Simulation summary

Pd3Pt9Al4 [Amm2] / r2SCAN / R at 589 nm: 60.27 % / n(589 nm): 3.773 / extinction coefficient k at 589 nm: 3.899 / n(193 nm): 1.768 / extinction coefficient k at 193 nm: 1.659